According to BEEF-vdW, a (0001)-oriented intermetallic Mg₃Ag₂Ga₄Al₂ surface (space group P3̄m1) (12.2 Å thick layer) has a density of states within about 0.2 eV of the Fermi level of 0.339 states/eV per atom. At the PBEsol level, a sulfur-for-chlorine substitution (S_Cl) in a sheet of Y₂GeCl₂ (1 out of 14) shows a substitution energy of 0.79 eV. At the HSE06 level, a neutral vacant bromine site (Va_Br) (next to 3 Ge) in a sheet of PbGe₂Br₆ (calculated in a cell of 27 atoms) shows an electron affinity of 4.34 eV. At the HSE06 level, the (112̄0) surface of rubidium lithium cobalt chloride Rb₂LiCoCl₆ (space group P3̄m1) (13.7 Å thick layer) shows an electron affinity of 4.24 eV. According to PBEsol, a neutral vacant calcium site (Va_Ca) (9-fold site) in calcium bismuth sulfide Ca₈Bi₅S (space group I4̄) (calculated in a cell of 28 atoms) has a density of states within about 0.4 eV of the Fermi level of 0.149 states/eV per atom. According to PBEsol, a (100)-oriented intermetallic CoPtNi₂ surface (space group I4/mmm) (7.2 Å thick layer) has a calculated band gap of 0.00 eV. At the HISS level, intermetallic PuPt₂ (space group Fd3̄m) shows a density of states within about 0.4 eV of the Fermi level of 0.741 states/eV per atom, a spin polarisation near the Fermi level of 58.14 % and a largest spin moment on one atom of 5.004 μB. According to r2SCAN+rVV10, a (101̄0)-oriented intermetallic WCo surface (space group R3̄m) (6.2 Å thick layer) has a net moment of 0.65 μB per atom.